Simulation summary

compound; space group; case; theory; remark; displacement d_max of the most displaced host atom [Å]
AlZrTaO6; P42nm; neutral oxygen self-interstitial, 36-atom cell; r²SCAN; -; 1.000
NbW3S3Se5; Pm; neutral niobium self-interstitial, 24-atom cell; r²SCAN+rVV10; doubtful: the cells may differ in a second way, such as a distortion that only some of them made, so their differences needn't come from the stated change; 0.959
Lu2ZnO4; C2/m; neutral lutetium self-interstitial, 28-atom cell; HSE; -; 1.616
AlB3N3As; Pm; neutral nitrogen vacancy (site 2 of 3), 32-atom cell; r²SCAN; -; 1.001
Bi2InSb3Te9; P3m1; neutral fluorine interstitial, 45-atom cell; r²SCAN+D3(BJ); -; 0.841
CsLaPbF6; P3; neutral lithium interstitial, 27-atom cell; r²SCAN; -; 1.113
HfAsO4F; C2/m; neutral arsenic self-interstitial, 28-atom cell; HSE; -; 1.542
Fr2LaAgBr6; Fm-3m; neutral bromine self-interstitial, 40-atom cell; r²SCAN; -; 0.635
V2IrC; P63/mmc; neutral oxygen interstitial, 32-atom cell; r²SCAN; -; 0.229
Y8Ge3TeSe4; R-3m; neutral boron interstitial, 32-atom cell; r²SCAN; -; 0.300
Eu2H3Br; P-3m1; neutral He interstitial, 24-atom cell; GGA-PBEsol; -; 0.180
IrPdSi; F-43m; neutral H interstitial, 48-atom cell; r²SCAN; -; 0.091
Y8Pt3PSe4; R-3m; neutral platinum self-interstitial, 32-atom cell; GGA-PBEsol; -; 0.630
TaNb7N5; Amm2; neutral hydrogen interstitial, 26-atom cell; r²SCAN; -; 0.062
K2ZnO2; Ibam; neutral lithium interstitial, 30-atom cell; r²SCAN; -; 0.659
Zn3GaO4; I-42m; neutral hydrogen interstitial, 32-atom cell; r²SCAN; -; 0.158